DFT results

formula & space group & system & theory & result \\
\hline
Mg$_{2}$CdO$_{3}$ (magnesium cadmium oxide) & Immm & ε$_{biax}$ = +3% in the (001) plane & PBEsol & a-axis lattice constant 3.178 Å; lattice parameter b 4.581 Å; c 9.214 Å; volumetric mass density 5.175 g/cm^3; average distance from each atom to its closest neighbor 2.145 Å; minimum first-shell distance around Cd 2.290 Å \\
BST 50/50 & Fm$\bar{3}$m & ε$_{biax}$ = -1% in the (111) plane & PBEsol & a-axis lattice constant 7.848 Å; volumetric mass density 5.726 g/cm^3; average distance from each atom to its closest neighbor 2.122 Å; minimum first-shell distance around Ti 1.962 Å; maximum first-shell bond length around titanium 1.962 Å; ε$_{⊥}$ (normal to the (111) plane) 0.605 % \\